DFT results

[r2SCAN meta-GGA] PaOs₂ (Cmc2₁): spin polarisation of the current, negative for the minority spin = 0.00 %, lowest plasma frequency of any direction = 2.17 eV, highest plasma frequency of any direction = 3.26 eV, resistivity times mean free path = 20.5 10⁻¹⁶ Ω m², resistivity times mean free path, along the best axis = 17.3 10⁻¹⁶ Ω m², resistivity times mean free path, along the worst axis = 28.0 10⁻¹⁶ Ω m²
[r2SCAN+rVV10] Zr₆PbTe(321) surface (Pm3̄): surface energy = 1.6 J/m2
[r2SCAN meta-GGA] CaAuGa (Pnma): width of the hyperbolic range of photon energy = 0.00 eV, chroma C* = 5, lightness L* = 78, redness a* = -2, yellowness b* = -4, least plasma energy over polarisations = 3.23 eV
[derived from AMSET without the carriers' screening of phonons (r2SCAN's bands fitted to HSE06's, with spin-orbit coupling), and from the phonons' Boltzmann equation (r2SCAN)] Zn₂AuInTe₄ (Pmn2₁): peak figure of merit with holes at 600 K for the lattice scaled from 300 K = 0.93
[r2SCAN meta-GGA] RbIrNbO₆(010) surface (Cm): surface energy = 0.9 J/m2
[r2SCAN meta-GGA] PtZn₄ (Cmcm): volume = 14 Å³/atom
[r2SCAN meta-GGA] LiYbH₃ (Pnma): magnetic moment = 0.0 μB/atom
[the Boltzmann equation for a metal (on r2SCAN's electron-phonon coupling, with PBEsol's spin-orbit correction)] WP (P6̄m2), spin-orbit: if heavy: phonon-limited resistivity at 300 K in r2SCAN, with any correction for spin-orbit coupling = 10.91 μΩ cm, phonon-limited resistivity at 300 K along the best direction in r2SCAN, with any correction for spin-orbit coupling = 7.95 μΩ cm, ratio of the highest to the lowest resistivity by direction in r2SCAN, with any correction for spin-orbit coupling = 1.68, mean free path of electrons at 300 K in r2SCAN, with any correction for spin-orbit coupling = 10.0 nm, Drude lifetime of the electrons at 300 K in r2SCAN, with any correction for spin-orbit coupling = 12.7 fs, resistivity at 300 K of a square wire 8 nm wide = 15.0 μΩ cm
[r2SCANh] anatase (TiO₂): calculated least direct gap = 3.74 eV, density = 3.91 g/cm³, energy above competing phases = -156 meV/atom [expt.: smallest direct gap = 3.5 eV (anatase), density = 3.9 g/cm³ (anatase, specific gravity)]
[r2SCAN+rVV10] PtSnSe(112̄3) surface (R3) (remark: may be polar): surface energy = 1.3 J/m2
[r2SCAN+U] Li3UF6 (C2/m) (remark: the magnetic order is undecided): magnetic moment = 0.3 μB/atom
[r2SCAN meta-GGA] BaLaThTe₃ (P3m1): density = 6.88 g/cm³, energy above competing phases = 58 meV/atom, cohesive energy = 4.80 eV/atom, states at Fermi level = 0.68 per eV per atom